Formula  System  Theory  Remark  Result
H_i in amorphous InGaZnO4 with a low mass density of 4.75 g/cm³  168-atom model no. 7  DD-PBE0 + transition-state theory with r2SCAN prefactors  a learned potential made the glass; the activation energy is too high, to judge by measurements  activation energy of the defect's diffusivity (charge +1, 100 to 400 °C) 1.64 eV; log10 of the diffusivity's Arrhenius prefactor in cm²/s (charge +1, 100 to 400 °C) -0.9
silyl-transfer reaction TaCl5 + Si2Cl6 → Ta(SiCl3)Cl4 + SiCl4 in the gas phase  -  PW6B95-D3(BJ)//ωB97X-D3(BJ)  not checked against measurements; a far lower saddle may exist  activation enthalpy at 298 K (from separated reactants, singlet path) 150.5 kJ/mol